Crystal; Symmetry; System; Functional; Result
L12 PdCu3; Pm-3m; +2% biaxial strain in the (001) plane, other dimensions held; PET-OMat-S (machine-learned potential); lowest optical phonon at the zone centre (negative if imaginary) 128.1 cm⁻¹
CoTi2; Fm-3m; -; MACE-MPA-0 (machine-learned potential); lowest optical phonon at the zone centre (negative if imaginary) 200.8 cm⁻¹
La2FeNiGa4; Amm2; -; PET-OMat-S (machine-learned potential); lowest optical phonon at the zone centre (negative if imaginary) 59.92 cm⁻¹
ordered Mg0.5Zn0.5O; P-6m2; +1.6% uniaxial strain along [0001]; PET-OMAD-S (machine-learned potential); lowest optical phonon at the zone centre (negative if imaginary) 173.3 cm⁻¹
RuCuAl2; P4/mmm; -1% biaxial strain in the (100) plane; PET-OMat-S (machine-learned potential); lowest optical phonon at the zone centre (negative if imaginary) 144.7 cm⁻¹
PdP2; C2/c; -; PET-OMat-S (machine-learned potential); lowest optical phonon at the zone centre (negative if imaginary) 123.5 cm⁻¹
RuNiGa2; P4/mmm; -; PET-OMat-S (machine-learned potential); lowest optical phonon at the zone centre (negative if imaginary) 114.5 cm⁻¹
rhombohedral WS2; -; -1% biaxial strain in the (10-10) plane; SevenNet-l3i5+D3(BJ) (machine-learned potential); lowest optical phonon at the zone centre (negative if imaginary) 242.4 cm⁻¹
CaZnO2; R3m; -; DFT (PBEsol); "lowest optical phonon at the zone centre (negative if imaginary) 83.68 cm⁻¹; mean electronic relative permittivity 4.211; long-wavelength refractive index (mean over directions) 2.052"
Rb2PtC2; P-3m1; -; DFT (PBE); lowest optical phonon at the zone centre (negative if imaginary) 35.66 cm⁻¹
Al3As2Sb; Imm2; +2% uniaxial strain along [010], other dimensions held; DFT (PBEsol); lowest optical phonon at the zone centre (negative if imaginary) 73.14 cm⁻¹
WSSe; P-3m1; -; PET-MAD-S 1.6+D3(BJ) (machine-learned potential); lowest optical phonon at the zone centre (negative if imaginary) 17.49 cm⁻¹
Fe4CoPt5; P4/mmm; -; PET-OMat-S (machine-learned potential); lowest optical phonon at the zone centre (negative if imaginary) 55.31 cm⁻¹
FePtNi2; Pmm2; -; EAM (force field); lowest optical phonon at the zone centre (negative if imaginary) 70.72 cm⁻¹
SnGe2O6; C222; -; SevenNet-0 (machine-learned potential); lowest optical phonon at the zone centre (negative if imaginary) -116.5 cm⁻¹
ScBiFe2O6; P4/mmm; -; PET-OMat-S (machine-learned potential); lowest optical phonon at the zone centre (negative if imaginary) -321.1 cm⁻¹